DFT results

We ran HSE06 (partly with r²SCAN force constants) + T-matrix and Boltzmann transport on Pb at the C position in 4H-carborundum (polytype 4H, site C_h, defect charge q = 0, directional avg.) (remark: the same calculation in r2SCAN missed its lab check; from a small supercell, whose images affect the defect strongly) and found that its κL at 300 K with 1 × 10¹⁷ defects/cm³ is 466 W m⁻¹ K⁻¹, its phonon heat conductivity for 1 × 10¹⁸ defects per cubic centimetre at 300 K is 434 W m⁻¹ K⁻¹, its κ_lat(300 K) at a defect concentration of 1×10¹⁹ cm⁻³ is 312 W m⁻¹ K⁻¹ and its lattice contribution to the thermal conductivity at 300 K with 1 × 10²⁰ defects per cm³ is 126 W m⁻¹ K⁻¹.
We ran r²SCAN + T-matrix and Boltzmann transport on Ge at the Si position in beta-trisilicon tetranitride (uncharged defects at 1E20/cm3, mean over crystal directions) (remark: this method missed its lab check; this method makes the pure crystal's conductivity far too high) and found that its κL (300 K, defect mass perturbation only) is 123 W m⁻¹ K⁻¹ and its lattice thermal conductivity κL at 300 K including only the force-constant perturbation of the defect is 176 W m⁻¹ K⁻¹.
We ran HSE06 (partly with r²SCAN force constants) + T-matrix and Boltzmann transport on Ge at the Al position in wurtzite aluminium nitride (+1 charge state, 1 × 10²⁰ defects per cm³, excluding scattering by free carriers, isotropic average) (remark: the same calculation in r2SCAN missed its lab check on dopants that give free carriers; the defect's scattering is probably a little low) and found that its kL (T = 300 K, boundary scattering length 20 nm) is 30.9 W m⁻¹ K⁻¹, its kL (T = 300 K, boundary scattering length 100 nm) is 67.6 W m⁻¹ K⁻¹ and its kL (T = 300 K, boundary scattering length 1000 nm) is 119 W m⁻¹ K⁻¹.
We ran HSE06 (partly with r²SCAN force constants) + T-matrix and Boltzmann transport on As at the Zn position in wurtzite zinc monoxide (+3 charge state, 1 × 10²⁰ defects per cm³, excluding scattering by free carriers, isotropic average) (remark: the same calculation in r2SCAN missed its lab check on dopants that give free carriers; the defect's scattering is probably a little low) and found that its lattice thermal conductivity κL at 300 K including only the force-constant perturbation of the defect is 27.8 W m⁻¹ K⁻¹.
We ran PBEsol (partly with r²SCAN force constants) + T-matrix and Boltzmann transport on S on C's site in C [Fd-3m] (charge +1, 1 unpaired electron, no free-carrier scattering) (remark: the same calculation in r2SCAN missed its lab check on dopants that give free carriers; leaves out scattering by the defect's spin or reorientation; rough, as it's largely extrapolated to long waves; from a small supercell, whose images affect the defect strongly; the force constants are rough) and found that its lattice thermal conductivity κL (300 K, 1e21 defects/cm³) is 171 W m⁻¹ K⁻¹.
When Ta on B's site in BN [F-43m] (charge +2, no free-carrier scattering) is calculated with HSE06 (partly with r²SCAN force constants) + T-matrix and Boltzmann transport (remark: the same calculation in r2SCAN missed its lab check on dopants that give free carriers; the defect's scattering is probably a little low; from a small supercell, whose images affect the defect strongly), the κL at 300 K with 1 × 10¹⁷ defects/cm³ is 896 W m⁻¹ K⁻¹, the phonon heat conductivity for 1 × 10¹⁸ defects per cubic centimetre at 300 K is 856 W m⁻¹ K⁻¹, the κ_lat(300 K) at a defect concentration of 1×10¹⁹ cm⁻³ is 652 W m⁻¹ K⁻¹, the lattice contribution to the thermal conductivity at 300 K with 1 × 10²⁰ defects per cm³ is 255 W m⁻¹ K⁻¹ and the lattice thermal conductivity κL (300 K, 1e21 defects/cm³) is 52.7 W m⁻¹ K⁻¹.
When Mo at the Hf position in m-hafnium(IV) oxide (+2 charge state, 1 × 10²⁰ defects per cm³, excluding scattering by free carriers, isotropic average) is calculated with HSE06 (partly with r²SCAN force constants) + T-matrix and Boltzmann transport (remark: the same calculation in r2SCAN missed its lab check on dopants that give free carriers; the defect's scattering is probably a little low; the host's anharmonic force constants fit less well than usual), the kL (T = 300 K, boundary scattering length 20 nm) is 4.84 W m⁻¹ K⁻¹, the kL (T = 300 K, boundary scattering length 100 nm) is 7.36 W m⁻¹ K⁻¹ and the kL (T = 300 K, boundary scattering length 1000 nm) is 10.2 W m⁻¹ K⁻¹.
We ran r²SCAN + T-matrix and Boltzmann transport on Sb on Ga's site in beta-Ga2O3 [C2/m] (octahedral Ga site, charge +2, no free-carrier scattering, 1e20 defects/cm³, averaged over directions) (remark: this method missed its lab check on dopants that give free carriers) and found that its κL (300 K, defect mass perturbation only) is 17.8 W m⁻¹ K⁻¹.